Task: estimate the LAK ΔSCF on r²SCAN geometries result for the nearest metal to an H on metal at interstitial H (charge -1) in amorphous In-Ga-O with In:Ga = 3:1 (remark: not checked against measurements; a learned potential made the glass; some sites may ionize in a larger cell; some sites aren't minima in HSE06; some sites include a lasting rearrangement of the glass; most sites probably have a lower form).
Answer: 1-sigma scatter of the In 3d core-electron binding energy shift (ΔCEBE) across 26 sites where the atom concerned is indium 0.26 eV

Q: What does HSE06 ΔSCF on r²SCAN geometries give for a metal with a share of the trapped electrons at an O vacancy holding one H (charge -1; with two electrons trapped on metals) in melt-quenched amorphous InGaZnO4 (quench rate 270 K/ps) (remark: not checked against measurements; a learned potential made the glass; most sites may ionize in a larger cell; some sites aren't minima in HSE06; most sites include a lasting rearrangement of the glass; most sites are probably less stable than at charge +1)?
A: The 1-sigma scatter of the In 3d core-electron binding energy shift (ΔCEBE) across 28 sites where the atom concerned is indium is 0.42 eV.

Task: estimate the r²SCAN ΔSCF result for the metal atom (of those within 4 Å) whose 1s level changes most at an O vacancy (charge +2) in amorphous In-Ga-O with In:Ga = 1:5 (remark: not checked against measurements; a learned potential made the glass; some sites aren't minima in HSE06; most sites include a lasting rearrangement of the glass).
Answer: 1-sigma scatter of the In 3d core-electron binding energy shift (ΔCEBE) across 6 sites where the atom concerned is indium 0.21 eV